Simulation summary

compound, space group, system, theory, result
monoclinic Ga2O3, -, "Pd-on-Ga substitution, S = 1/2 center of charge 0 and roughly C1 symmetry, on the Ga site coordinated by 6 O at 2.00 Å on average", DD-PBE0 on HSE06 geometries, integrated spin density summed over all Ga sites 0.01 electrons; integrated spin density summed over all O sites 0.36 electrons; integrated spin density summed over all Pd sites 0.64 electrons
wurtzite GaN, P63mc, "Sc on Ga's site next to a vacancy of Ga, charge -1, spin 1, about Cs symmetry", r²SCAN on HSE06 geometries, integrated spin density summed over all Ga sites -0.04 electrons; integrated spin density summed over all N sites 2.03 electrons; integrated spin density summed over all Sc sites 0.01 electrons